First-principles data

Task: estimate the r2SCAN+U result for Fe3V(PO4)6 (R3).
Answer: n(O 2p) per atom summed over filled states 4.9 and occupied O 2p band center relative to the Fermi level -2.93 eV

Q: What does HSE06 give for monoclinic Li$_{4}$InTaO$_{6}$ (C2)?
A: The calculated direct band gap is 5.76 eV, the calculated band gap in the presence of spin-orbit coupling is 5.54 eV and the calculated direct band gap with SOC is 5.75 eV.

Q: What does r2SCAN give for orthorhombic YV$_{2}$Co$_{10}$ (Immm)?
A: The Y 4d partial density of states at the Fermi level per eV per Y atom is 0.41, the V 3d partial density of states at the Fermi level per eV per V atom is 0.89 and the Co 3d partial density of states at the Fermi level per eV per Co atom is 0.73.

Q: What does r2SCAN give for Hf3PtAl3Ge2 (P-62m)?
A: The atomic volume is 17.2 Å³/atom.

Q: What does r2SCAN give for monoclinic V$_{5}$Mo (C2/m)?
A: The magnetic moment per atom is 0.00 μ_B/atom.

Task: estimate the r2SCAN result for tetragonal Hf$_{2}$CoZn (P4/mmm).
Answer: calculated electronic band gap 0.00 eV

Q: What does r2SCAN+rVV10 shifted to the HSE06 gap give for monoclinic Ba$_{6}$Rh$_{2}$AsI$_{3}$ (C2/m)?
A: The refractive index at 589 nm at 21° to the c axis is 2.97, the refractive index for 589 nm light polarised parallel to the b-axis is 3.40 and the refractive index at 589 nm in a direction 39° from the a axis is 3.44.

Task: estimate the r2SCAN result for rhombohedral Y$_{2}$Pt$_{6}$GaB (R$\bar{3}$m).
Answer: volume-normalized absorption cross section of a small nanosphere in water (400–700 nm) 15 μm²/μm³ and volume-normalized absorption cross section of a small nanosphere in water (700–1350 nm) 4.7 μm²/μm³

Q: What does r2SCAN give for tetragonal MgAl (I4$_{1}$/a)?
A: The shortest Al–Al bond length is 2.68 angstrom and the distance between the nearest magnesium and aluminum atoms is 2.85 angstrom.

Task: estimate the r2SCAN+rVV10 result for monoclinic CsAuSe$_{2}$S (C2/c).
Answer: energy above the convex hull 30 meV per atom, cohesion energy 3.16 eV atom⁻¹, density ρ 5.73 g/cm^3 and formation enthalpy with spin-orbit coupling -0.539 eV atom⁻¹

Task: estimate the r2SCAN result for Sc2Ni3Al (P63/mmc).
Answer: atomic volume 14.3 Å³/atom

Q: What does r2SCAN+U give for triclinic BiCu$_{2}$VO$_{6}$ (P$\bar{1}$)?
A: The atomic volume is 12.8 Å³/atom.